Simulation summary

Task: estimate the DFT (PBE) result for Rb3BO3 [P21/m, #11] (without spin polarization).
Answer: density 3.52 g/cm^3 and cohesive energy (E_coh) 4.39 eV atom⁻¹

Q: What does DFT (PBE) give for MoFeP [Pnma, #62]?
A: The heat of formation is -0.61 eV atom⁻¹.

Measurements on RbBr3 (Pnma) find a formation enthalpy of -100 kcal/mol, or -1.084 eV/atom (298 K).
Task: estimate the r²SCAN+rVV10 result for RbBr3 [I4/mcm].
Answer: heat of formation -1.02 eV atom⁻¹

Task: estimate the DFT (r2SCAN) result for Dy3Te2S3 [C2/m, #12].
Answer: signed distance to the hull of all other phases (positive above) 0 meV/atom

Q: What does r²SCAN+U give for CoV2O6 [C2/c, #15]?
A: The density is 2.27 g/cm^3.

Task: estimate the DFT (PBEsol) result for KCu6As3 [Cm, #8].
Answer: constant-volume pressure rise per kelvin at 300 K from DFT-PBEsol 2.41 MPa/K

Task: estimate the r²SCAN+rVV10 result for BeB5Se [C2/m, #12].
Answer: V/N 9.7 A^3/atom

Task: estimate the r²SCAN+U result for Ba2MnSiO6 [Pmc21, #26].
Answer: V/N 15.3 A^3/atom

In experiments on BeB2 (phase not stated), the density is 2.42 g/cm³ (pycnometry).
Task: estimate the DFT (r2SCAN) result for BeB2 [F-43m, #216].
Answer: density 2.55 g/cm^3, signed distance to the hull of all other phases (positive above) 97 meV/atom and cohesive energy (E_coh) 5.40 eV atom⁻¹

Q: What does hybrid DFT (HSE06) give for CsScBr3 [P63/mmc, #194]?
A: The calculated smallest direct band-gap energy E_g,dir is 1.76 eV.

Task: estimate the AFQMC on cohesion (with the RPA's size correction) result for chalcopyrite BeSiN2 [I-42d, #122].
Answer: cohesive energy from auxiliary-field quantum Monte Carlo 5.90 eV atom⁻¹ and fraction of the cohesive energy due to electron correlation 33 %

Q: What does DFT (r2SCAN) give for CsNa4Au [I4/mcm, #140]?
A: The heat of formation is -0.12 eV atom⁻¹.

Q: What does DFT (HSE06) give for alpha-MnSe [Fm-3m, #225] (start: HSE06)?
A: The energy gap E_g of the HSE06 starting point for one-shot GW is 2.32 eV.

Q: What does r²SCAN+U give for Li3Mn2Ga3O8 [Pm, #6]?
A: The magnetization M is 0.00 μB/atom.

Task: estimate the a learned potential, which relaxed it where DFT didn't result for TlAu5Se3 [P21/m, #11].
Answer: average atomic volume at the MLIP-relaxed geometry 25.44 A^3/atom, formation energy (MLIP relaxation, no DFT) 0.048 eV atom⁻¹ and energy relative to competing phases after MLIP-only relaxation 129 meV/atom

Q: What does DFT (r2SCAN) give for KSc(C2O4)2·2H2O [P6222, #180]?
A: The ε_∞ (r2SCAN) is 2.35.

Q: What does hybrid DFT (HSE06) give for Li4BaBi2 [R-3m, #166]?
A: The magnetization M is 0.00 μB/atom.

Q: What does DFT (PBE) give for Fe2Hf5O13 [P2/m, #10]?
A: The signed distance to the hull of all other phases (positive above) is 33 meV/atom.

Task: estimate the DFT (r2SCAN) result for LiMnF4 [P21/c, #14].
Answer: density 3.51 g/cm^3, signed distance to the hull of all other phases (positive above) -15 meV/atom and cohesive energy (E_coh) 4.37 eV atom⁻¹

Q: What does r²SCAN+U give for NiCo3ScO8 [C2/m, #12]?
A: The calculated band gap is 0.95 eV.

Task: estimate the DFT (r2SCAN) result for Li3MgHg4 [Im-3m, #229].
Answer: heat of formation -0.35 eV atom⁻¹

Task: estimate the DFT (PBE) result for NaNi2ScO6 [P21/m, #11].
Answer: magnetization M 0.00 μB/atom

Task: estimate the DFT (r2SCAN) result for Ca4AlAsS4 [P3m1, #156].
Answer: magnetization M 0.00 μB/atom

Q: What does DFT (r2SCAN) give for BaMg5P4 [P-3m1, #164]?
A: The density is 2.86 g/cm^3, the signed distance to the hull of all other phases (positive above) is 31 meV/atom and the cohesive energy (E_coh) is 3.36 eV atom⁻¹.

Task: estimate the DFT (PBE) result for KPt2Te2 [I4/mmm, #139].
Answer: density 8.47 g/cm^3, signed distance to the hull of all other phases (positive above) 229 meV/atom, cohesive energy (E_coh) 3.69 eV atom⁻¹ and DOS(E_F) 0.77 per eV per atom

Q: What does r²SCAN+rVV10 give for ZrOSe [R-3m, #166]?
A: The V/N is 18.0 A^3/atom.

Task: estimate the DFT (r2SCAN) result for Chevrel LiMo6Se8.
Answer: density 6.44 g/cm^3, signed distance to the hull of all other phases (positive above) 19 meV/atom, cohesive energy (E_coh) 4.40 eV atom⁻¹ and DOS(E_F) 0.59 per eV per atom

Q: What does DFT (r2SCAN) give for KLa(CO3)2 [P-421m, #113]?
A: The density is 3.03 g/cm^3 and the cohesive energy (E_coh) is 5.93 eV atom⁻¹.

Q: What does hybrid DFT (HSE06) give for YBO3 [Pnma, #62]?
A: The calculated band gap is 6.52 eV.

Task: estimate the DFT (r2SCAN) result for Li3CrH6 [R-3, #148].
Answer: max. atomic moment 2.10 μB, saturation magnetization 0.00 T and E(lowest non-FM order) − E(FM) -6 meV per magnetic atom

Q: What does r²SCAN+D4 give for LaMoSbO6 [P-421m, #113]?
A: The density is 5.37 g/cm^3 and the signed distance to the hull of all other phases (positive above) is 58 meV/atom.

Q: What does DFT (r2SCAN) give for VNiH3 [Cmcm] (no spin)?
A: The heat of formation is -0.09 eV atom⁻¹.